- amorphous InGaZnO4, Ga atom (neighbours O at 1.81, 1.84 and 1.88 Å; H at 1.59 Å; nearest metal Ga at 2.81 Å; 1.59 Å from the defect) at interstitial H (charge -1; as H on metal; nearest metals Ga at 1.6 Å, Ga at 2.1 Å, Zn at 3.3 Å, In at 3.3 Å and Ga at 3.3 Å): HSE06 on r²SCAN geometries (remark: such values missed their lab check; a learned potential made the glass; usually not the lowest form at this charge) C_Q (e²qQ/h) of ⁷¹Ga 17.8 MHz, EFG asymmetry parameter η 0.29